[PBEsol] P42/nmc-phase Hf₀.₅Zr₀.₅O₂ whose cation sites are 3.12% Sr and whose O sites are 1.56% vacant, the vacancies compensating the dopant, ε_xx = ε_yy = 0% referred to the polar phase's (001) plane, this phase's own lowest-energy orientation, one SQS realization, Zr₁₆Hf₁₅SrO₆₃ (remark: the same calculation in r2SCAN+rVV10 missed its lab check; the tetragonal cell is distorted, and is tetragonal only on average): mean static relative permittivity at constant strain = 34.5, static κ normal to the film at fixed strain, in-plane fourfold axis = 43.2, lowest eigenvalue of the clamped static dielectric tensor = 21.9, intermediate principal static κ at fixed strain = 33.3, maximum principal static dielectric constant, strain-clamped = 48.4
[HSE06] monoclinic Hf₀.₅Zr₀.₅O₂ (P21/c) alloyed with Sc and P at 3.12% and 3.12% of the metal sites, respectively, no applied stress, one SQS realization with cell contents Hf₁₅Zr₁₅ScPO₆₄: mean static relative permittivity at constant strain = 18.5, lowest eigenvalue of the clamped static dielectric tensor = 15.9, intermediate principal static κ at fixed strain = 19.0, maximum principal static dielectric constant, strain-clamped = 20.5